Calculated properties

[transition-state theory on ωB97M-V//r2SCAN+rVV10] amorphous SiO2 with 4.1 OH per 100 Å² of surface, reaction O-H* + HfCp2Me2 → O-Hf(C5H5)2Me* + CH4 (HfCp2Me2 = bis(cyclopentadienyl)dimethylhafnium) at a full inhibitor layer of butylphosphonic acid (bound by BuPO3H2 + OH* → PC4H10O3* + H2O; 3.4 per nm²), at a gas pressure of 10 Pa, in a 1.45 nm² simulation cell (remark: not checked against measurements; from a constrained structure, not a true saddle; one patch of a glass that a learned potential made; the final products' energy is unknown; the slab has a lower form; with estimated vibrations): log10 of the net rate per site in s⁻¹, ignoring competing reactions (150 °C) = -30.3, log10 of the net rate per site in s⁻¹, ignoring competing reactions (250 °C) = -24.9, log10 of the net rate per site in s⁻¹, ignoring competing reactions (350 °C) = -21.1